Computed values

SevenNet-0+D3(BJ) (machine-learned potential) gives MgO4SiZn (#8) a bulk elastic modulus of 107 GPa. PET-OMat-S (machine-learned potential) predicts that Ti2WGe2 (titanium tungsten germanide) (#127) has a bulk elastic modulus of 165 GPa. DFT (PBEsol) predicts that K2CuCoH6 (potassium copper cobalt hydride) (#164) has a bulk elastic modulus of 30 GPa. PET-OMat-S (machine-learned potential) predicts that RuCo4Ni3 intermetallic (#25) has a bulk elastic modulus of 171 GPa. DFT (PBEsol) predicts that Nb5Ir4Pd intermetallic (#123) has a bulk elastic modulus of 263 GPa. PET-OMat-S (machine-learned potential) predicts that ScHfP2 (scandium hafnium phosphide) (#141) has a bulk elastic modulus of 119 GPa. MACE-MPA-0+D3(BJ) (machine-learned potential) gives CsMgAgS2 (cesium magnesium silver sulfide) (#67) a bulk elastic modulus of 20 GPa. SevenNet-l3i5 (machine-learned potential) gives La2AgAu intermetallic (#31) a bulk elastic modulus of 55 GPa. PET-OMAD-S (machine-learned potential) predicts that Ti8V4PdAu3 intermetallic (#8) has a bulk elastic modulus of 155 GPa. DFT (PBEsol) gives YPtAg (Cmcm) a bulk elastic modulus of 118 GPa. PET-MAD-S 1.6 (machine-learned potential) predicts that Pt6Ga8Si (platinum gallium silicide) (#148) has a bulk elastic modulus of 143 GPa. PET-OMat-S (machine-learned potential) predicts that ScRu2CoGa4 intermetallic (#166) has a bulk elastic modulus of 133 GPa. HSE06 hybrid DFT gives As3Bi2La8PTe2 (#12) a bulk elastic modulus of 64 GPa. r2SCAN meta-GGA predicts that Al3As2Sb (#63) has a bulk elastic modulus of 81 GPa. r2SCAN meta-GGA predicts that PbCd2HgSe4 (lead cadmium mercury selenide) (#121) has a bulk elastic modulus of 46 GPa. DFT (PBEsol) gives La2Pd6B (lanthanum palladium boride) (#164) a bulk elastic modulus of 129 GPa.